Simulation summary

Formula & System & Functional & off-centre shift of silver relative to the lattice site [angstrom] \\
\hline
wurtzite zinc monoxide & substitutional Ag on the Zn site (Ag$_{\mathrm{Zn}}$), charge state -1 & DFT (r2SCAN) & 0.15 \\